monoclinic gallium(III) oxide, Sr_Ga, charge +1, spin 1, on the Ga site with 6 O at a mean 2.00 Å, about Cs symmetry, nucleus: Sr with 7 O at 2.25 to 2.87 Å, part of the defect, 2.39 Å from the atom with the most spin; PBEsol on HSE06 geometries (remark: a lower, rearranged state exists); ⁸⁷Sr quadrupolar coupling constant C_Q: -76.7 MHz; ∫(ρ↑ − ρ↓) dV over the atom's Voronoi cell: 0.019 electrons
tetragonal STO [I4/mcm, tetragonal], Au_Ti, charge 0, spin 1/2, about C1 symmetry, nucleus: Sr with 12 O at 2.62 to 2.97 Å, 3.38 Å from the atom with the most spin; DD-PBE0 on HSE06 geometries (remark: this charge is never the stable one; some of the distortion may be the host's own); ⁸⁷Sr quadrupolar coupling constant C_Q: 9.40 MHz; ∫(ρ↑ − ρ↓) dV over the atom's Voronoi cell: -0.001 electrons
HZO [Pc, monoclinic], nearest-neighbor Sr_Hf–Ta_Hf pair, polar orthorhombic phase, Hf and Zr in alternate (001) planes, charge -2, spin 1/2, about C1 symmetry, nucleus: Sr with 8 O at 2.26 to 3.08 Å, part of the defect, 3.52 Å from the atom with the most spin; PBEsol on HSE06 geometries (remark: the sign means little, as η is near 1); ⁸⁷Sr quadrupolar coupling constant C_Q: -44.5 MHz
baddeleyite-type hafnia, nearest-neighbor Sr_Hf–Ti_Hf pair, charge -1, spin 1/2, about C1 symmetry, nucleus: Sr with 7 O at 2.27 to 2.55 Å, part of the defect, 4.45 Å from the atom with the most spin; DD-PBE0 on HSE06 geometries (remark: this charge is never the stable one; the sign means little, as η is near 1); ⁸⁷Sr quadrupolar coupling constant C_Q: 85.8 MHz